Simulation summary

Compound  Space group  Case  experiment  Method  Remark  Calculated E_gap [eV]
Ta3MoW2C3  P3m1  -  -  HSE06  -  0.0
ordered ReSi0.5Ge0.5  P2_1  -  -  HSE06  -  0.0
Cr3Fe  P6_3/mmc  -  -  vdW-DF-cx  -  0.0
Rh5Cu2  Immm  +1.2% uniaxial strain along [001]  -  HSE06  -  0.0
LiTiPb2O6  I4/m  -  -  HSE06  -  0.0
Li2Ba2AsBi  P-6m2  -  -  HSE06  -  1.2
Ag3Zn2F7  I4/mmm  at 16 GPa  -  PBEsol  -  1.0
R-niobium pentoxide  -  -  Nb2O5 (phase not stated): band gap 3.4 eV (approximate)  r2SCAN  -  2.7
FeBiO4  I4_1md  -  -  HSE06  doubtful: a missing or small moment may come from starting with too little spin, or none  0.2
SiBi4Te7  P-3m1  -  -  LC-ωPBE  -  4.6
Ti3Sn  Pm-3m  -  -  SCAN  -  0.0
In4NAs3  P3m1  -  -  r²SCAN+rVV10  -  0.0
CoPdS2  P-6m2  -  -  r²SCAN+rVV10  -  0.0
ordered Sc0.125Al0.75Ga0.125N  P3m1  +3.6% uniaxial strain along [0001]  -  DD-RSH-CAM  -  4.4
TiNbN2  R-3m  on the lattice of TiVN2  -  r2SCAN  -  0.0
FeB-type titanium monosilicide  Pnma  +6.75% shear strain between [001] and [010]  unstrained TiSi (Pnma): band gap 0 eV (metallic, no gap)  HSE12s  -  0.0